First-principles data

With LAK on r²SCAN geometries, we obtain for an In atom (neighbours O at 2.01, 2.05, 2.06 and 2.06 Å; nearest metal Ga at 3.16 Å; 3.16 Å from the defect) at an O vacancy (charge +1; the missing O was bonded to 1 In and 1 Ga; nearest metals Ga at 1.9 Å, In at 1.9 Å, In at 3.2 Å, Zn at 3.5 Å and Zn at 3.9 Å) in low-density a-InGaZnO$_4$ (ρ = 4.75 g/cm³) (remark: not checked against measurements; a learned potential made the glass; the isotropic part lacks core polarization; this form is never the stable one in HSE06) an isotropic hyperfine constant A$_{iso}$ of ¹¹⁵In of -24.5 MHz, a smallest-magnitude principal value of the ¹¹⁵In hyperfine tensor of -23.6 MHz, an A$_{mid}$(¹¹⁵In) (hyperfine principal value of intermediate magnitude) of -24.4 MHz and a largest-magnitude principal value of the ¹¹⁵In hyperfine tensor of -25.6 MHz.